DFT results

compound, symmetry, system, functional, remark, maximum zone-center phonon frequency (no LO-TO splitting) [cm⁻¹]
orthorhombic Ti2Si3, Fdd2, -, DFT-PBEsol, without LO-TO splitting, 439
hexagonal Mn3Ge, P63/mmc, "-2.25% uniaxial strain along [0001], other dimensions held", hybrid DFT (HSE06), without LO-TO splitting, 252
trigonal Al2SrC2, P-3m1, ε_biax = -0.5% in the (0001) plane, DFT (r2SCAN), without LO-TO splitting, 582
Au4SnSiBi4, Pm, +0.75% biaxial strain in the (001) plane, DFT-PBEsol, without LO-TO splitting, 310
Ga3PAs2, I-4m2, -, DFT-PBEsol, without LO-TO splitting, 348
monoclinic Zn2CdBeS4, Cm, -, DFT-PBEsol, without LO-TO splitting, 552
cubic Cu4ZrCd, F-43m, -, hybrid DFT (HSE06), without LO-TO splitting, 298
cubic CdPt4Ba, F-43m, ε_biax = -2% in the (001) plane, DFT (r2SCAN), without LO-TO splitting, 207